Computed values

r2SCAN + transition-state theory with a kT/h prefactor run on an O vacancy near the interface of amorphous HfO2 on amorphous SiO2, 1.2 Å into the amorphous HfO2 from interface 1, total charge +2, reaction: H in the O vacancy + H on a nearby anion → the vacancy + H2 (remark: one path at one site in one model; an end point may not be fully relaxed; may include a change elsewhere in the stack; the path dips below its start; the reactants have a lower arrangement; not checked against measurements) finished: log10 of the zero-point-corrected forward rate per second (at 125 °C) = 6.8, log10 of the zero-point-corrected forward rate per second (at 400 °C) = 9.5
RPBE + transition-state theory with a kT/h prefactor run on dangling bond on an N atom bonded to three Ga, near the Al2SiO5–GaN(0001) interface, 1.1 Å into the GaN from interface 2, the N face, (000-1), of GaN against Al2SiO5, total charge 0, reaction: among the atoms of N• + H2, a step that breaks N-H and forms N-H (remark: one path at one site in one model; a more direct path may be much lower; not checked against measurements) finished: log10 of the zero-point-corrected forward rate per second (at 125 °C) = 5.5, log10 of the zero-point-corrected forward rate per second (at 400 °C) = 8.8, log10 of the zero-point-corrected reverse rate per second (at 125 °C) = 5.5, log10 of the zero-point-corrected reverse rate per second (at 400 °C) = 8.8
HISS + transition-state theory with a kT/h prefactor run on near-interface Si dangling bond with two Si and one Ge back-bonds in the HfO2/SiO2/Si-strained Si0.75Ge0.25(001) stack, 0.4 Å into the Si0.75Ge0.25 from interface 1, the upper (001) face of Si0.75Ge0.25 against SiO2, total charge +1, reaction: Si-H + H on an anion → bare Si + H2 (remark: one path at one site in one model; the reactants have a lower arrangement; the same calculation in HSE06 missed its lab check) finished: log10 of the zero-point-corrected forward rate per second (at 125 °C) = -1.1, log10 of the zero-point-corrected forward rate per second (at 400 °C) = 4.8
RPBE + transition-state theory with a kT/h prefactor run on an N dangling bond (backed by three Ga) near the interface of SiO2 on the polar faces of GaN, 1.0 Å into the GaN from interface 2, the N face, (000-1), of GaN against SiO2, total charge 0, reaction: among the atoms of N-H + H′2, a step that breaks H-H and forms N-H and Si-H (remark: one path at one site in one model; a more direct path may be much lower; not checked against measurements) finished: log10 of the zero-point-corrected forward rate per second (at 125 °C) = 1.6, log10 of the zero-point-corrected forward rate per second (at 400 °C) = 6.5, log10 of the zero-point-corrected reverse rate per second (at 125 °C) = 6.2, log10 of the zero-point-corrected reverse rate per second (at 400 °C) = 9.2
r2SCAN+rVV10 + transition-state theory with a kT/h prefactor run on a Si dangling bond (backed by two Si and one O) near the interface of HfO2 on Si(001), 0.6 Å into the Si from interface 2, the lower (001) face of Si against HfO2, total charge 0, reaction: Si-H + H′2 → Si-H′ + HH′ (remark: one path at one site in one model; the reactants have a lower arrangement; the same calculation in HSE06 missed its lab check) finished: log10 of the zero-point-corrected forward rate per second (at 125 °C) = -7.4, log10 of the zero-point-corrected forward rate per second (at 400 °C) = 1.1
r2SCAN + transition-state theory with a kT/h prefactor run on nitrogen vacancy near the Al2O3/Al0.25Ga0.75N(0001) interface, 1.5 Å into the Al0.25Ga0.75N from interface 1, the Ga face, (0001), of Al0.25Ga0.75N against Al2O3, total charge +2, reaction: H in the N vacancy → the vacancy + H on a nearby anion (remark: one path at one site in one model; not checked against measurements) finished: log10 of the zero-point-corrected forward rate per second (at 125 °C) = -10.1, log10 of the zero-point-corrected forward rate per second (at 400 °C) = -0.5
RPBE + transition-state theory with a kT/h prefactor run on a Ga dangling bond (backed by two As and one O) near the interface of Al2O3 on Ga-terminated GaAs(001), 0.8 Å into the GaAs from interface 1, the upper cation-terminated (001) face of GaAs against Al2O3, total charge 0, reaction: Ga-H → bare Ga + H in a nearby bond (remark: one path at one site in one model; the bonds that change differ from those named; a higher saddle may be missing; not checked against measurements) finished: log10 of the zero-point-corrected forward rate per second (at 125 °C) = -11.7, log10 of the zero-point-corrected forward rate per second (at 400 °C) = -1.4, log10 of the zero-point-corrected reverse rate per second (at 125 °C) = 5.3, log10 of the zero-point-corrected reverse rate per second (at 400 °C) = 8.6
r2SCAN + transition-state theory with a kT/h prefactor run on V_O near the a-Al2O3/bixbyite-In2O3(001) interface, 1.9 Å into the amorphous Al2O3 from interface 1, total charge +1, reaction: H in the O vacancy → the vacancy + H on a nearby anion (remark: one path at one site in one model; not checked against measurements) finished: log10 of the zero-point-corrected forward rate per second (at 125 °C) = -15.0, log10 of the zero-point-corrected forward rate per second (at 400 °C) = -3.3
HISS + transition-state theory with a kT/h prefactor run on SiO2 on Si(001), model 3, Si dangling bond (backed by three Si, a model of the Pb1 centre) near the interface, 1.0 Å into the Si from interface 1, total charge 0, reaction: Si• + H2 → Si-H + H (remark: one path at one site in one model; the same calculation in HSE06 missed its lab check) finished: log10 of the zero-point-corrected forward rate per second (at 125 °C) = -0.7, log10 of the zero-point-corrected forward rate per second (at 400 °C) = 5.1, log10 of the zero-point-corrected reverse rate per second (at 125 °C) = 10.8, log10 of the zero-point-corrected reverse rate per second (at 400 °C) = 11.9
r2SCAN+rVV10 + transition-state theory with a kT/h prefactor run on AsGaIn≡As• centre near the interface of Al2O3 on As-terminated In0.5Ga0.5As(001), 1.3 Å into the In0.5Ga0.5As from interface 1, the upper As-terminated (001) face of In0.5Ga0.5As against Al2O3, total charge 0, reaction: As-H + H2O → As-OH + H2 (remark: one path at one site in one model; an end point may not be fully relaxed; more than one step, with one saddle converged; not checked against measurements) finished: log10 of the zero-point-corrected forward rate per second (at 125 °C) = -5.4, log10 of the zero-point-corrected forward rate per second (at 400 °C) = 2.3
RPBE + transition-state theory with a kT/h prefactor run on Si dangling bond (backed by three O) near the interface of nitrided SiO2 on Si0.75Ge0.25(110) strained to Si, 6.1 Å into the amorphous SiO2 from interface 1, total charge 0, reaction: Si• + H2 → Si-H + H (remark: one path at one site in one model; the same calculation in HSE06 missed its lab check) finished: log10 of the zero-point-corrected forward rate per second (at 125 °C) = 7.4, log10 of the zero-point-corrected forward rate per second (at 400 °C) = 9.9
HSE06 + transition-state theory with a kT/h prefactor run on O vacancy in the vicinity of the a-InGaZn4O7/a-Al2O3 interface, 1.3 Å into the amorphous Al2O3 from interface 2, total charge +2, reaction: H in the O vacancy + H on a nearby anion → the vacancy + H2 (remark: one path at one site in one model; may include a change elsewhere in the stack; the reactants have a lower arrangement; not checked against measurements) finished: log10 of the zero-point-corrected forward rate per second (at 125 °C) = 8.7, log10 of the zero-point-corrected forward rate per second (at 400 °C) = 10.7
r2SCAN + transition-state theory with a kT/h prefactor run on O vacancy in the vicinity of the a-SiO2/a-ZrO2 interface, 5.4 Å into the amorphous SiO2 from interface 1, total charge 0, reaction: Si-Si + H2 → Si-H + H-Si (remark: one path at one site in one model; may include a change elsewhere in the stack; not checked against measurements) finished: log10 of the zero-point-corrected forward rate per second (at 125 °C) = -16.6, log10 of the zero-point-corrected forward rate per second (at 400 °C) = -4.3, log10 of the zero-point-corrected reverse rate per second (at 125 °C) = -14.2, log10 of the zero-point-corrected reverse rate per second (at 400 °C) = -2.9
r2SCAN + transition-state theory with a kT/h prefactor run on C DB with three Si nearest neighbours near the interface of SiO2/4H-SiC, polar faces, 0.8 Å into the 4H-SiC from interface 2, the C face, (000-1), of 4H-SiC against SiO2, total charge 0, reaction: C• + H2 → C-H + H (remark: one path at one site in one model; the same calculation in HSE06 missed its lab check) finished: log10 of the zero-point-corrected forward rate per second (at 125 °C) = 5.1, log10 of the zero-point-corrected forward rate per second (at 400 °C) = 8.6, log10 of the zero-point-corrected reverse rate per second (at 125 °C) = 7.9, log10 of the zero-point-corrected reverse rate per second (at 400 °C) = 10.2
HSE06 + transition-state theory with a kT/h prefactor run on silicon dangling bond with two N neighbors and one O neighbor, near the interface between Si(001) and Si4O5N2, 1.9 Å into the amorphous Si4O5N2 from interface 1, total charge 0, reaction: Si-H + H′2 → Si-H′ + HH′ (remark: one path at one site in one model; not checked against measurements) finished: log10 of the zero-point-corrected forward rate per second (at 125 °C) = -22.8, log10 of the zero-point-corrected forward rate per second (at 400 °C) = -8.0, log10 of the zero-point-corrected reverse rate per second (at 125 °C) = -23.4, log10 of the zero-point-corrected reverse rate per second (at 400 °C) = -8.3
r2SCAN + transition-state theory with a kT/h prefactor run on O vacancy in the vicinity of the a-In3GaZn2O8/a-Al2O3 interface, 6.7 Å into the amorphous In3GaZn2O8 from interface 2, total charge +1, reaction: H in the O vacancy → the vacancy + H on a nearby anion (remark: one path at one site in one model; not checked against measurements) finished: log10 of the zero-point-corrected forward rate per second (at 125 °C) = 6.3, log10 of the zero-point-corrected forward rate per second (at 400 °C) = 9.3
HISS + transition-state theory with a kT/h prefactor run on dangling bond of Ge3≡Ge• type near the Ge(001)/HfO2 interface, 0.7 Å into the Ge from interface 2, the lower (001) face of Ge against HfO2, total charge +1, reaction: Ge-H + H in a bond of the channel → bare Ge + H2 (remark: one path at one site in one model; an end point may not be fully relaxed; may include a change elsewhere in the stack; more than one step, with one saddle converged; the reactants have a lower arrangement; not checked against measurements) finished: log10 of the zero-point-corrected forward rate per second (at 125 °C) = 2.2, log10 of the zero-point-corrected forward rate per second (at 400 °C) = 6.8
r2SCAN + transition-state theory with a kT/h prefactor run on an N vacancy near the interface of Si3N4 on the polar faces of GaN, 1.4 Å into the amorphous Si3N4 from interface 2, the N face, (000-1), of GaN against Si3N4, total charge +2, reaction: H in the N vacancy → the vacancy + H on a nearby anion (remark: one path at one site in one model; not checked against measurements) finished: log10 of the zero-point-corrected forward rate per second (at 125 °C) = 1.8, log10 of the zero-point-corrected forward rate per second (at 400 °C) = 6.6, log10 of the zero-point-corrected reverse rate per second (at 125 °C) = -15.8, log10 of the zero-point-corrected reverse rate per second (at 400 °C) = -3.9
r2SCAN+rVV10 + transition-state theory with a kT/h prefactor run on O vacancy in the vicinity of the a-InGa3Zn2O8/a-Al2O3 interface, 6.7 Å into the amorphous InGa3Zn2O8 from interface 2, total charge 0, reaction: the O vacancy + H2 → 2 H on its cations (remark: one path at one site in one model; not checked against measurements) finished: log10 of the zero-point-corrected forward rate per second (at 125 °C) = 0.1, log10 of the zero-point-corrected forward rate per second (at 400 °C) = 5.6, log10 of the zero-point-corrected reverse rate per second (at 125 °C) = 3.5, log10 of the zero-point-corrected reverse rate per second (at 400 °C) = 7.6
HISS + transition-state theory with a kT/h prefactor run on a Ge dangling bond (backed by three Ge) near the interface of nitrided GeO2 on Ge(001), 0.9 Å into the Ge from interface 2, total charge 0, reaction: Ge• + H2 → Ge-H + H (remark: one path at one site in one model; the released atom ends up bonded, not free; not checked against measurements) finished: log10 of the zero-point-corrected forward rate per second (at 125 °C) = -5.2, log10 of the zero-point-corrected forward rate per second (at 400 °C) = 2.5, log10 of the zero-point-corrected reverse rate per second (at 125 °C) = 5.7, log10 of the zero-point-corrected reverse rate per second (at 400 °C) = 8.8
HISS + transition-state theory with a kT/h prefactor run on an O vacancy near the interface of amorphous HfO2 on amorphous In3GaZn2O8, 0.0 Å into the amorphous HfO2 from interface 2, total charge +1, reaction: H in the O vacancy → the vacancy + H on a nearby anion (remark: one path at one site in one model; the reactants have a lower arrangement; not checked against measurements) finished: log10 of the zero-point-corrected forward rate per second (at 125 °C) = -5.2, log10 of the zero-point-corrected forward rate per second (at 400 °C) = 2.4
HISS + transition-state theory with a kT/h prefactor run on O vacancy in the vicinity of the a-InGaZnO4/a-SiO2 interface, 1.6 Å into the amorphous SiO2 from interface 1, total charge 0, reaction: the O vacancy + H2 → 2 H on its cations (remark: one path at one site in one model; the bonds that change differ from those named; may include a change elsewhere in the stack; not checked against measurements) finished: log10 of the zero-point-corrected forward rate per second (at 125 °C) = -12.3, log10 of the zero-point-corrected forward rate per second (at 400 °C) = -1.8, log10 of the zero-point-corrected reverse rate per second (at 125 °C) = -18.4, log10 of the zero-point-corrected reverse rate per second (at 400 °C) = -5.4
HSE06 + transition-state theory with a kT/h prefactor run on regular Ga-O bond near the interface of amorphous Al2O3 on β-Ga2O3(-201), 1.8 Å into the β-Ga2O3 from interface 1, total charge 0, reaction: Ga-O + H2 → Ga-H + H-O (remark: one path at one site in one model; the reactants have a lower arrangement; not checked against measurements) finished: log10 of the zero-point-corrected forward rate per second (at 125 °C) = -0.9, log10 of the zero-point-corrected forward rate per second (at 400 °C) = 5.0
r2SCAN + transition-state theory with a kT/h prefactor run on regular O atom near the interface of HfO2/SiO2 on Si(001), 1.3 Å into the amorphous SiO2 from interface 1, the upper (001) face of Si against SiO2, total charge +1, reaction: H in a bond of the channel → H on the interface's O (remark: one path at one site in one model; the reactants have a lower arrangement; not checked against measurements) finished: log10 of the zero-point-corrected forward rate per second (at 125 °C) = -7.1, log10 of the zero-point-corrected forward rate per second (at 400 °C) = 1.3